Computed values

We ran rev-vdW-DF2 on F in place of one Mo atom 3.0 Å below the Mo(100) surface (F relaxes off the site) and found that its height of F above the clean surface's top atoms is -3.07 Å, its displacement of F from the lattice site is 1.05 Å, its distance from F to the nearest Mo is 2.20 Å, its Bader charge of F is -0.78 e and its largest displacement of a host atom is 0.42 Å.
We ran rev-vdW-DF2 on a single F_Ir defect on a site 2.2 Å under the stepped (211) surface of Ir and found that its height of F above the clean surface's top atoms is -2.73 Å, its displacement of F from the lattice site is 0.52 Å, its distance from F to the nearest Ir is 2.34 Å, its Bader charge of F is -0.64 e and its largest displacement of a host atom is 0.13 Å.
We ran rev-vdW-DF2 on the F_Zr defect 4.6 Å beneath the Si-terminated (021) surface of ZrSi2 (axes c < a < b, F relaxes off the site) and found that its height of F above the clean surface's top atoms is -3.90 Å, its displacement of F from the lattice site is 1.25 Å, its distance from F to the nearest Si is 1.73 Å, its Bader charge of F is -0.92 e and its largest displacement of a host atom is 0.62 Å.
We ran rev-vdW-DF2 on F in place of one Ni atom 3.3 Å below the Ni/Si-terminated NiSi(010) surface (axes b < a < c, F relaxes off the site) and found that its height of F above the clean surface's top atoms is -3.58 Å, its displacement of F from the lattice site is 1.02 Å, its distance from F to the nearest Si is 1.84 Å, its Bader charge of F is -0.98 e and its largest displacement of a host atom is 0.38 Å.
When F in place of one Ti atom in the top plane of the Si/Ti-terminated C54-TiSi2(131) surface (cell edges a₀ < b₀ < c₀, F sits off the site in the optimized structure) is calculated with rev-vdW-DF2 (remark: metastable, as the impurity lies lower away from the site), the height of F above the clean surface's top atoms is 1.06 Å, the displacement of F from the lattice site is 2.06 Å, the distance from F to the nearest Si is 1.68 Å, the Bader charge of F is -0.87 e and the largest displacement of a host atom is 0.32 Å.
We ran rev-vdW-DF2 on F_Cu in the outermost atomic layer of Cu(100) (F shifts off the site during geometry optimization) and found that its height of F above the clean surface's top atoms is 1.20 Å, its displacement of F from the lattice site is 2.34 Å, its distance from F to the nearest Cu is 2.07 Å, its Bader charge of F is -0.70 e and its largest displacement of a host atom is 0.12 Å.
We ran rev-vdW-DF2 on one F atom replacing one Al atom 5.4 Å under the Al-terminated (110) face of Al3Ti (F shifts off the site during geometry optimization) and found that its height of F above the clean surface's top atoms is -5.68 Å, its displacement of F from the lattice site is 1.11 Å, its distance from F to the nearest Al is 1.97 Å, its distance from F to the nearest Ti is 2.24 Å, its Bader charge of F is -0.96 e and its largest displacement of a host atom is 0.16 Å.
We ran rev-vdW-DF2 on an adsorbed F atom on CoSi2(111) with Si termination (F at its most stable site, 2.0 atoms/nm²) and found that its height of F above the clean surface's top atoms is 1.67 Å, its distance from F to the nearest Si is 1.64 Å and its Bader charge of F is -0.84 e.
When F absorbed interstitially just beneath the CoAl(110) surface with Al/Co termination (F areal density 1.5 nm⁻², energetically preferred site in the top 2.15 Å of the solid) is calculated with rev-vdW-DF2, the height of F above the clean surface's top atoms is -1.35 Å, the distance from F to the nearest Al is 1.90 Å, the distance from F to the nearest Co is 1.93 Å and the Bader charge of F is -0.95 e.
We ran rev-vdW-DF2 on a single fluorine solute atom on a substitutional site 1.8 Å below the (100) surface of rhodium (remark: metastable, as the impurity lies over 1 eV lower away from the site) and found that its height of F above the clean surface's top atoms is -2.36 Å, its displacement of F from the lattice site is 0.54 Å, its distance from F to the nearest Rh is 2.34 Å, its Bader charge of F is -0.66 e and its largest displacement of a host atom is 0.09 Å.
We ran rev-vdW-DF2 on F substituting for one Ru atom 3.9 Å beneath the stepped Ru(10-15) surface and found that its height of F above the clean surface's top atoms is -4.06 Å, its displacement of F from the lattice site is 0.64 Å, its distance from F to the nearest Ru is 2.24 Å, its Bader charge of F is -0.69 e and its largest displacement of a host atom is 0.14 Å.
When the F adatom on the mixed Al/Sc-terminated Al3Sc(111) surface (least strongly bound atom of the F adlayer (10.3 nm⁻², 9 per cell), lowest-energy site, other adatoms remaining on the surface) is calculated with rev-vdW-DF2 (remark: metastable, as a structure with a displaced host atom lies lower), the height of F above the clean surface's top atoms is 0.65 Å, the distance from F to the nearest Al is 1.92 Å, the distance from F to the nearest other F of the layer is 2.53 Å and the Bader charge of F is -0.96 e.
When substitutional F at the Cu site 1.0 Å below the Al-terminated θ-CuAl2(001) surface (F shifts off the site during geometry optimization) is calculated with rev-vdW-DF2, the height of F above the clean surface's top atoms is 0.93 Å, the displacement of F from the lattice site is 2.21 Å, the distance from F to the nearest Al is 1.87 Å, the Bader charge of F is -0.99 e and the largest displacement of a host atom is 0.37 Å.
We ran rev-vdW-DF2 on F in place of one Al atom 2.8 Å below the Al-terminated RuAl(100) surface and found that its height of F above the clean surface's top atoms is -3.29 Å, its displacement of F from the lattice site is 0.48 Å, its distance from F to the nearest Ru is 2.27 Å, its distance from F to the nearest Al is 2.62 Å, its Bader charge of F is -0.66 e and its largest displacement of a host atom is 0.12 Å.
We ran rev-vdW-DF2 on Ru/Si-terminated CsCl-type RuSi(110) with one Ru atom replaced by F at a depth of 4.2 Å (F shifts off the site during geometry optimization) and found that its height of F above the clean surface's top atoms is -3.47 Å, its displacement of F from the lattice site is 0.86 Å, its distance from F to the nearest Si is 1.83 Å, its Bader charge of F is -0.90 e and its largest displacement of a host atom is 0.24 Å.
When the F_Ni substitutional defect 0.7 Å beneath the Ni-terminated (100) surface of δ-Ni2Si (cell edges b₀ < a₀ < c₀, F sits off the site in the optimized structure) is calculated with rev-vdW-DF2, the height of F above the clean surface's top atoms is 0.87 Å, the displacement of F from the lattice site is 2.10 Å, the distance from F to the nearest Si is 1.64 Å, the Bader charge of F is -0.86 e and the largest displacement of a host atom is 0.22 Å.
When F in place of one Mo atom 1.1 Å below the Si-terminated tetragonal MoSi2(112) surface (F relaxes off the site) is calculated with rev-vdW-DF2 (remark: metastable, as the impurity lies over 1 eV lower away from the site), the height of F above the clean surface's top atoms is -0.18 Å, the displacement of F from the lattice site is 1.76 Å, the distance from F to the nearest Si is 1.76 Å, the Bader charge of F is -0.89 e and the largest displacement of a host atom is 0.74 Å.
When F in place of one Ti atom 5.1 Å below the Si/Ti-terminated TiSi(210) surface (axes b < c < a, F relaxes off the site) is calculated with rev-vdW-DF2, the height of F above the clean surface's top atoms is -4.19 Å, the displacement of F from the lattice site is 1.68 Å, the distance from F to the nearest Ti is 2.13 Å, the distance from F to the nearest Si is 2.37 Å, the Bader charge of F is -0.84 e and the largest displacement of a host atom is 0.22 Å.
We ran rev-vdW-DF2 on the F in-diffusion saddle point at the (111)-oriented Al surface (F coverage 2.0 atoms/nm², between the most stable subsurface sites at depths of up to 2.15 Å and 2.15–4.3 Å) and found that its height of F above the clean surface's top atoms is -2.47 Å, its distance from F to the nearest Al is 1.85 Å and its Bader charge of F is -1.10 e.
When F in place of one Si atom in the top plane of the Si-terminated TaSi2(10-12) surface (F relaxes off the site) is calculated with rev-vdW-DF2, the height of F above the clean surface's top atoms is 0.40 Å, the displacement of F from the lattice site is 1.60 Å, the distance from F to the nearest Ta is 2.13 Å, the Bader charge of F is -0.73 e and the largest displacement of a host atom is 0.13 Å.
When subsurface interstitial F under the Al-terminated γ-TiAl(110) surface (indices of the four-atom cell, 1.5 F atoms/nm², most stable site 2.15 to 5 Å deep) is calculated with rev-vdW-DF2, the height of F above the clean surface's top atoms is -4.03 Å, the distance from F to the nearest Al is 1.87 Å, the distance from F to the nearest Ti is 2.11 Å and the Bader charge of F is -1.05 e.
We ran rev-vdW-DF2 on F in place of one Ti atom 4.2 Å below the TiN(100) surface (F shifts off the site during geometry optimization) (remark: run without spin, though it may be magnetic) and found that its height of F above the clean surface's top atoms is -3.61 Å, its displacement of F from the lattice site is 0.94 Å, its distance from F to the nearest Ti is 2.07 Å, its distance from F to the nearest N is 2.11 Å, its Bader charge of F is -0.68 e and its largest displacement of a host atom is 0.49 Å.
When F in place of one Ir atom 4.4 Å below the Al/Ir-terminated IrAl(110) surface is calculated with rev-vdW-DF2, the height of F above the clean surface's top atoms is -4.09 Å, the displacement of F from the lattice site is 0.72 Å, the distance from F to the nearest Al is 1.97 Å, the Bader charge of F is -0.98 e and the largest displacement of a host atom is 0.16 Å.
We ran rev-vdW-DF2 on an adsorbed F atom on NiSi2(111) with Si termination (F at its most stable site, 2.0 atoms/nm²) and found that its height of F above the clean surface's top atoms is 1.67 Å, its distance from F to the nearest Si is 1.63 Å and its Bader charge of F is -0.84 e.